Computed values

At the harmonic transition-state theory on RPBE//rev-vdW-DF2 level, the elementary step Si$_{2}$H$_{6}$* → SiH$_{3}$SiH$_{2}$* + H* on Si-covered Ru(10$\bar{1}$5) with 5.9 preadsorbed Si atoms per nm² (surface cell area 1.35 nm²) shows a log₁₀ of the surface reaction probability per collision from the gas phase at 300 °C of 0.0.